1. uncovered Cu(111) compared with a NH$_2$/NH$_3$ (3:1)-terminated AlN(0001) surface, one group per top Al atom, initial uptake of HfCl4 after the inhibitor 3-hexyne (100 Pa; a full layer wherever it stays), P$_{prec}$ = 10 Pa: transition-state theory on r²SCAN+rVV10 (no better than guessing on published processes) (remark: this method missed its lab check on sticking probabilities; first steps on ideal surfaces, not a film's selectivity; the limits are for a further step that takes 1 s or no time; this approach missed its lab check on selectivity; uptake on Cu(111) is rough) lower limit of log10 of the uptake-rate ratio Cu(111)/AlN at 250 °C -10.5, lower limit of log10 of the uptake-rate ratio Cu(111)/AlN at 350 °C -11.1, upper end of the range of log10(rate on Cu(111) / rate on AlN) for uptake at 250 °C -0.1, upper end of the range of log10(rate on Cu(111) / rate on AlN) for uptake at 350 °C -0.1